Crystal & Symmetry & Case & Method & Remark & Result \\
\hline
orthorhombic Al$_3$PAs$_2$ & Imm2 & uniaxially strained by -1% along [010] & LDA & doubtful & electron effective mass 0.34 m_0 \\
HfTiGe2 & Cmmm & - & LDA & - & ΔE$_f$ -0.5 eV/atom \\
TaRhSe$_4$ & - & freestanding sheet & PBE & - & VBM depth below vacuum 5.1 eV \\
orthorhombic RuPtS$_4$ & Cmmm & - & PBE & - & DOS near E$_F$ (about ±0.2 eV) 0.944 states/eV per atom \\